Computed values

formula; space group; system; method; result
ilmenite-type NbLiO₃; R3̄, No. 148; neutral vacancy on the niobium sublattice, Nb-rich limit; r²SCAN; formation energy E_f 12.96 eV
CaRuO4; P-1; -; r²SCAN; "ρ_calc 4.45 g/cm³; decomposition energy ΔEd (compound minus competing phases) 14 meV per atom; cohesive energy 5.10 eV per atom"
AlNiTa₄; P4/nbm, No. 125; -; r²SCAN; "shear modulus G 105 GPa; modulus of elasticity 269 GPa"
Pd₆HfLa; P4/mmm, No. 123; -; r²SCAN; "ρ_calc 11.59 g/cm³; decomposition energy ΔEd (compound minus competing phases) 5 meV per atom; cohesive energy 5.21 eV per atom; density of states at the Fermi level 0.19 per eV per atom"